DFT results

Compound, Space group, Functional, Result
tetragonal CuGa3La, "I4mm, no. 107", r²SCAN, "L* 81; CIE a* 0.00; yellowness (b*) 4; CIE 1976 a,b chroma 4"
hexagonal Ga3PdRh2Sc3, "P-62m, no. 189", r²SCAN, 3d-projected electron count per Sc site in the occupied bands 1.8; band center ε_3d − E_F of occupied Sc states -2.19 eV; 4d-projected electron count per Rh site in the occupied bands 8.4; band center ε_4d − E_F of occupied Rh states -2.60 eV; 4d-projected electron count per Pd site in the occupied bands 9.2; band center ε_4d − E_F of occupied Pd states -3.80 eV